Computed values

DD-RSH-CAM gives tin replacing arsenic in monoclinic rhodium diarsenide [P2₁/c, monoclinic] (crystallographic site 4e, x/a = 0.34, y/b = 0.63, z/c = 0.13) a (-/0) acceptor level above the valence band of 0.00 eV and a (-/0) acceptor level below the conduction band of 0.50 eV.
r2SCAN meta-GGA gives beta-hafnium oxyphosphate a heat of formation of -3.12 eV per atom.
r2SCAN meta-GGA predicts that the (0 0 1) tetragonal CaCo₂Si₂ surface [I4/mmm, tetragonal] (Si termination above 2 Co and, on the other side, Ca termination above Si) has a mean E_surf of 1.42 J/m2 and an azimuthally averaged mean surface stress (tensile > 0) of 0.6 N/m.
r2SCAN with HSE06 band edges gives promethium replacing strontium in monoclinic SrGaTaO₅ [C2/c, monoclinic] (remark: further charges may be stable; 4f levels left out) a (0/+) donor level above the valence band of 4.79 eV and a (0/+) donor level below the conduction band of 0.43 eV.
r2SCAN meta-GGA predicts that the (21-34) rhombohedral Sc₃AlO₆ surface [R-3, rhombohedral] (ScO termination above ScO₂) has an occupied surface-state energy relative to the VBM of 0.75 eV, an empty surface state depth below E_C of 0.60 eV and a tensile surface stress τ averaged over in-plane directions of 0.6 N/m.
r2SCAN+rVV10 predicts that tetragonal Ta₃Te₂ [I4/mmm, tetragonal] has an E_exf of 30.3 meV/Å², an exfoliation energy per atom of 73 meV per atom, a density of states D(E_F) of the free-standing layer of 0.43 per eV per atom, a monolayer WF of 3.78 eV and a monolayer thickness between outermost atomic centers of 6.01 Å.
r2SCAN meta-GGA predicts that the (0 1 0) face of omeiite (OsAs₂) (As termination above Os) has a calculated surface electronic gap of 0.39 eV.
r2SCAN meta-GGA gives the (0 0 1) orthorhombic barium metaniobate surface [Pmma, orthorhombic] (a half layer of O termination above O) a vertical relaxation of surface oxygen (negative towards the centre of the slab) of 0.23 Å.
HSE06 hybrid DFT gives the (1 1 0) monoclinic HfVO₄ surface [C2/m, monoclinic] (O termination above O and V, from the bulk band edges) an ionization potential (IP) of 6.88 eV.
r2SCAN with HSE06 band edges predicts that an arsenic-on-copper antisite in monoclinic KCu₄AsS₄ [P2₁, monoclinic] (at (0.42, 0.12, 0.87) on Wyckoff site 2a, growth optimized to form this defect) (remark: further charges may be stable) has a formation energy ΔE_f with the Fermi level at the center of the bandgap of 2.09 eV.
HSE06 hybrid DFT gives a vacancy of Cd next to a vacancy of Cd in zinc-blende CdTe [F-43m] (remark: v_Cd–v_Cd can rearrange into a lower defect) a (3-/2-) triple acceptor level above the valence band of 1.35 eV and a (3-/2-) triple acceptor level below the conduction band of 0.16 eV.
HSE06 hybrid DFT gives a substitutional tin atom adjacent to a fluorine interstitial in c-elemental silicon a binding energy E_b (positive = bound) for Fermi energy at the valence band edge of -0.12 eV, a binding energy E_b (positive = bound) for Fermi energy at mid-gap of -0.12 eV, a binding energy E_b (positive = bound) for Fermi energy at the conduction band edge of 0.08 eV and a binding energy E_b (positive = bound) for neutral defects of -0.01 eV.
HSE06 hybrid DFT gives nitrogen replacing oxygen adjacent to titanium replacing hafnium in hafnon (hafnium(IV) silicate) (remark: N_O–Ti_Hf(+4) may not be converged; the host may rearrange around N_O–Ti_Hf(+4)) a net spin moment at charge +4 of 1 μB.
HSE06 hybrid DFT predicts that germanium replacing silicon adjacent to magnesium replacing silicon in β-trisilicon tetranitride (remark: Ge_Si–Mg_Si(-4) has rearranged away from the named sites; some electrons of Ge_Si–Mg_Si(-4) may be the host's own; Ge_Si–Mg_Si(-4) may not be converged) has a net spin moment at charge -4 of 0 μB.
HSE06 hybrid DFT gives the (0 0 1) monoclinic zinc molybdenum oxide surface [P2/c, monoclinic] (O termination above O and ZnMo, from the bulk band edges) an ionization potential (IP) of 9.14 eV.
r2SCAN meta-GGA predicts that the (1 0 0) tetragonal Sc₅Ag₄Zn surface [P4/mmm, tetragonal] (Zn (out of Ag₄Zn) termination above 5 Sc and, on the other side, 4 Ag (out of Ag₄Zn) termination above 5 Sc) has a mean E_surf of 1.51 J/m2 and an azimuthally averaged mean surface stress (tensile > 0) of 1.1 N/m.